La₃InB in Pm-3m, No. 221, (210) face by r²SCAN (remark: perhaps lowered by a distortion) => surface formation energy 0.9 J/m2
Y₂Co₃Al₉ in Cmcm, No. 63, (110) face, NSP calculation by r²SCAN => surface formation energy 1.7 J/m2
Al(NH₃)PO₄ in P3, No. 143, (01-11) face by r²SCAN+D4 (remark: may be polar) => surface formation energy 1.1 J/m2
WMo₂Ni₃Pd₃ in Pmmn, No. 59, (112) face, NSP calculation by r²SCAN => surface formation energy 2.3 J/m2